{"compound": "Mn₆SiSnC₂", "space_group": "P4/mmm", "system": "on the lattice of Mn6GaSnC2", "method": "LDA (VWN)", "DOS near E_F (about ±0.2 eV) [states/eV per atom]": 0.743, "spin polarization near E_F [%]": -35.72, "highest spin moment of any atom [μ_B]": 0.935}